{"formula": "Co2MnSi(110) [Fm-3m]/Sr2Ta2O7(010) [Cmcm] interface", "xc": "r2SCAN+rVV10 with HSE06 band edges", "remark": "this method failed a lab check: a barrier's change between two metals on one substrate", "electron barrier [eV]": 0.348, "hole barrier [eV]": 4.01}
{"formula": "NbSi2 contact to In2AsP(110)", "xc": "r2SCAN with HSE06 band edges", "remark": "this method failed a lab check: a barrier's change between two contacts on one III–V crystal; this method failed a lab check: a barrier's change between two nitrides or other such compounds on Si or Ge", "electron barrier [eV]": -0.188, "hole barrier [eV]": 0.939}
{"formula": "Pm-3m Fe4N(110) on Pnma YAlO3(001)", "xc": "r2SCAN+rVV10 with HSE06 band edges", "remark": "this method failed a lab check: a barrier's change between two metals on one substrate", "electron barrier [eV]": 4.08, "hole barrier [eV]": 3.27}
{"formula": "Co2MnGe(110) [Fm-3m]/BaZrO3(110) [Pm-3m] interface", "xc": "r2SCAN+rVV10 with HSE06 band edges", "remark": "this method failed a lab check: a barrier's change between two metals on one substrate", "electron barrier [eV]": 0.924, "hole barrier [eV]": 3.76}
{"formula": "I41/amd MoB(001) on Fm-3m SrS(100)", "xc": "r2SCAN+rVV10 with HSE06 band edges", "remark": "this method failed a lab check: a barrier's change between two metals on one substrate", "electron barrier [eV]": 1.10, "hole barrier [eV]": 2.31}
{"formula": "1L-α-In2Se3 (octahedral In down)/RuAl(110)", "xc": "r2SCAN+rVV10 with HSE06 band edges", "remark": "the sheet didn't stay whole; this method failed a lab check: a barrier's change between two contacts, against spectra", "electron barrier [eV]": -0.272, "hole barrier [eV]": 1.81}
{"formula": "4H-SiC–a-Al0.5Si0.5O0.7N0.7 interface", "xc": "r2SCAN with hybrid band edges", "remark": "a learned potential made the glass; this method failed a lab check: barrier for electrons", "electron barrier [eV]": 1.44}
{"formula": "Fm-3m Co2FeAl(100) on Fm-3m NaBr(100)", "xc": "r2SCAN+rVV10 with HSE06 band edges", "remark": "this method failed a lab check: a barrier's change between two metals on one substrate", "electron barrier [eV]": 1.15, "hole barrier [eV]": 4.19}
{"formula": "Pd3S(001) [Cmcm]/BaZrO3(110) [Pm-3m] interface", "xc": "r2SCAN+rVV10 with HSE06 band edges", "remark": "this method failed a lab check: a barrier's change between two metals on one substrate", "electron barrier [eV]": 1.65, "hole barrier [eV]": 3.03}
{"formula": "CuSe2(001) [Pnnm]/AlGaN2(010) [Pmc2_1] [wurtzite (10-10)] interface", "xc": "r2SCAN+rVV10 with HSE06 band edges", "remark": "this method failed a lab check: a barrier's change between two metals on one substrate", "electron barrier [eV]": 1.39, "hole barrier [eV]": 3.00}
{"formula": "YGa2(10-11) [P6/mmm]/SrSnO3(001) [Pnma] interface", "xc": "r2SCAN+rVV10 with HSE06 band edges", "remark": "this method failed a lab check: a barrier's change between two metals on one substrate", "electron barrier [eV]": 0.136, "hole barrier [eV]": 3.44}
{"formula": "V3B2(110) [P4/mbm]/InOF(101) [Fddd] interface", "xc": "r2SCAN+rVV10 with HSE06 band edges", "remark": "this method failed a lab check: a barrier's change between two metals on one substrate", "electron barrier [eV]": -0.541, "hole barrier [eV]": 3.68}
{"formula": "Pm-3m TaIr3(110) on F-43m BeTe(110)", "xc": "r2SCAN+rVV10 with HSE06 band edges", "remark": "this method failed a lab check: a barrier's change between two metals on one substrate", "electron barrier [eV]": 0.827, "hole barrier [eV]": 1.56}
{"formula": "P63/mmc NbSe2(0001) on P42/mnm SnO2(101)", "xc": "r2SCAN+rVV10 with HSE06 band edges", "remark": "this method failed a lab check: a barrier's change between two metals on one substrate", "electron barrier [eV]": 0.473, "hole barrier [eV]": 2.38}
{"formula": "TiSi contact to Si(110)", "xc": "r2SCAN with HSE06 band edges", "electron barrier [eV]": 0.407, "hole barrier [eV]": 0.712}
{"formula": "Ti on CdSe(0001)", "xc": "r2SCAN with HSE06 band edges", "remark": "this method failed a lab check: a barrier's change between two contacts on one III–V crystal; this method failed a lab check: a barrier's change between two nitrides or other such compounds on Si or Ge", "electron barrier [eV]": -0.520, "hole barrier [eV]": 1.93}
{"formula": "La2BiO2(101) [I4/mmm]/Si(100) [Fd-3m] interface", "xc": "r2SCAN+rVV10 with HSE06 band edges", "remark": "this method failed a lab check: a barrier's change between two metals on one substrate", "electron barrier [eV]": 0.767, "hole barrier [eV]": 0.349}
{"formula": "Ho(10-10) [P6_3/mmc]/MgO(100) [Fm-3m] interface, lattice match 2", "xc": "r2SCAN+rVV10 with HSE06 band edges", "remark": "this method failed a lab check: a barrier's change between two metals on one substrate; 4f levels left out", "electron barrier [eV]": 1.82, "hole barrier [eV]": 4.88}
{"formula": "monolayer WS2 on Rh(110)", "xc": "r2SCAN+rVV10 with HSE06 band edges", "remark": "this method failed a lab check: a barrier's change between two contacts, against spectra", "electron barrier [eV]": 0.925, "hole barrier [eV]": 1.14}
{"formula": "Ni3C(01-12) [R-3c]/AlN(10-10) [P6_3mc] interface", "xc": "r2SCAN+rVV10 with HSE06 band edges", "remark": "this method failed a lab check: a barrier's change between two metals on one substrate", "electron barrier [eV]": 3.00, "hole barrier [eV]": 2.64}
{"formula": "RhGe contact to InGaAs2(110)", "xc": "r2SCAN with HSE06 band edges", "remark": "this method failed a lab check: a barrier's change between two contacts on one III–V crystal; this method failed a lab check: a barrier's change between two nitrides or other such compounds on Si or Ge", "electron barrier [eV]": -0.0893, "hole barrier [eV]": 0.608}
{"formula": "Ti(0001) [P6_3/mmc]/LiNbO2(0001) [P6_3/mmc] interface", "xc": "r2SCAN+rVV10 with HSE06 band edges", "remark": "this method failed a lab check: a barrier's change between two metals on one substrate", "electron barrier [eV]": 2.21, "hole barrier [eV]": 0.145}
{"formula": "FeCo(110) [Pm-3m]/GeO2(110) [P4_2/mnm] interface", "xc": "r2SCAN+rVV10 with HSE06 band edges", "remark": "this method failed a lab check: a barrier's change between two metals on one substrate", "electron barrier [eV]": 0.673, "hole barrier [eV]": 3.08}
{"formula": "TiO2-ended BaTiO3(001) (cubic perovskite type)–Cu(001) interface", "xc": "r2SCAN+rVV10 with HSE06 band edges", "electron barrier [eV]": 0.00292}